1. vanadium chromium phosphide VCrP2 (Pmc2_1, #26): DFT-r2SCAN (ρλ)_max (worst transport axis) 284 ×10⁻¹⁶ Ω m²
2. Ag-Zn compound AgZn (Cmmm, #65): DFT-r2SCAN (ρλ)_max (worst transport axis) 8.99 ×10⁻¹⁶ Ω m²
3. lithium silver neptunium sulfide Li3Ag2NpS6 (C2/m, #12): DFT-r2SCAN (ρλ)_max (worst transport axis) 299 ×10⁻¹⁶ Ω m²
4. LaTaVGe2 (I-4m2): DFT-r2SCAN (ρλ)_max (worst transport axis) 52.2 ×10⁻¹⁶ Ω m²